Computed values

1. interstitial F at the metastable form of the coincidence interface of C54 TiSi2(001) with N-terminated TiN(111), 1 solute atom/1.38 nm², supercell matching 7:19 surface cells, rotation θ = 4.2°, ε(TiN) = -3.1%, -3.6%, with a < b < c: RPBE (remark: not checked against measurements; an idealized interface, with no sites tried inside the TiN; the clean interface may be only metastable) interstitial segregation energy from bulk TiSi$_{2}$ at the lowest-energy segregation site (negative if exothermic) -2.98 eV